DFT results

- FePt2Ni [Pmmm]: HSE (remark: doubtful) formation energy from the elements -0.47 eV atom⁻¹